Simulation summary

DD-PBE0 on r²SCAN geometries predicts that an interstitial Sc atom in porous organosilicate glass (SiCOH) with two methyls per three Si atoms (q = +2 e, Fermi level in mid-gap, arithmetic mean over the global-minimum sites of the cells) (remark: not checked against measurements; the glass is a bond-switching model) has an E_sol (ref. free Sc atom) of -4.33 eV.
PBEsol on r²SCAN geometries predicts that substitutional Ta on the Ru site (TaRu) in Al3 Ru2 (space group I4/mmm, tetragonal) (chemical potentials bounded by the elemental phases or spontaneous vacancy formation, competing compounds not considered) (remark: not checked against measurements) has a Ta impurity formation energy in the Ru-rich limit, referenced to bulk Ta of 1.70 eV and a Ta impurity formation energy in the Al-rich limit, referenced to bulk Ta of 0.02 eV.